Calculated properties

At the DFT (r2SCAN) level, orthorhombic AgAu₅Zn₆ in Cmmm, no. 65 shows a mean atomic volume of 15.6 Å³/atom. According to r2SCAN+rVV10, triclinic C₁₆H₁₆BClFeO₃ in P-1, no. 2 has a mean atomic volume of 10.1 Å³/atom. At the DFT (r2SCAN) level, hexagonal LaRh₆Sb₄ in P-6m2, no. 187 shows a mean atomic volume of 18.4 Å³/atom. According to DFT (r2SCAN), tetragonal La₂ScMg in P4/mmm, no. 123 has a mean atomic volume of 31.1 Å³/atom. According to DFT (r2SCAN), orthorhombic GaCr₂V₂Se₈ in Imm2, no. 44 has a mean atomic volume of 21.4 Å³/atom. At the DFT (r2SCAN) level, ScCrPd14 in P4/mmm shows a mean atomic volume of 15.1 Å³/atom. According to DFT (r2SCAN), La8Ni2Rh in C2/m has a mean atomic volume of 31.5 Å³/atom. At the DFT (r2SCAN) level, orthorhombic ZrVIr in Amm2, no. 38 shows a mean atomic volume of 16.6 Å³/atom.